Calculated properties

compound & case & theory & remark & result \\
\hline
thermal ALD of Ir on Ir(211) using IrF$_{6}$ and SiH$_{4}$ & doses: 10 Pa for 2 s then 100 Pa for 10 s, with 5 s purges & a mean-field microkinetic model on RPBE//rev-vdW-DF2 (worse than guessing on published processes) & this model missed its lab check; every site acts as a step edge in the model; some by-products' volatility is assumed; etching; that may be false, as this functional puts deposition too far uphill & net growth per cycle of iridium at a deposition temperature of 100 °C -440 atoms/nm²; net growth per cycle of iridium at a deposition temperature of 200 °C -5300 atoms/nm²; net growth per cycle of iridium at a deposition temperature of 300 °C -4500 atoms/nm²; net growth per cycle of iridium at a deposition temperature of 400 °C -4400 atoms/nm² \\
CpIr(CO)2/Si$_{3}$H$_{8}$ thermal ALD process for IrSi on Si-terminated IrSi(011) (b < a < c) & doses: 10 Pa for 2 s then 100 Pa for 10 s, with 5 s purges & a mean-field microkinetic model on optB88-vdW//rev-vdW-DF2 (worse than guessing on published processes) & this model missed its lab check; growth from the precursor alone may be false; the precursor already loosens a ligand as it lands; the model has no sink for the precursor's carbon, so any that stays limits growth; no growth of IrSi, with solid C favoured; that may be false, as this functional puts deposition too far uphill & net growth per cycle of iridium at a deposition temperature of 100 °C 0.00 atoms/nm²; net growth per cycle of silicon at a deposition temperature of 100 °C 0.00 atoms/nm² \\